Computed values

When KSmF4 (Pnma, #62) is calculated with r2SCAN0 (remark: 4f levels left out), the computed band gap is 10.84 eV.

We ran PBE on NaMnF4 (P-1, #2) and found that its computed band gap is 1.52 eV.

We ran r2SCAN+rVV10 on Ge2AsTe (R-3m, #166) and found that its computed band gap is 0.00 eV.

When Re3SbS3 (R-3, #148) is calculated with HSE06, the computed band gap is 1.15 eV.

When SiSBr2 (P21/c, #14) is calculated with HSE06, the computed band gap is 5.08 eV.

When LaZnNTe (P63mc, #186) is calculated with an optimally tuned hybrid with spin-orbit coupling, the computed band gap is 2.58 eV.

We ran r2SCAN on NbVB3 (Cmcm, #63) and found that its computed band gap is 0.00 eV.

When AgPdCrF6 (R3, #146) is calculated with PBE, the computed band gap is 0.45 eV.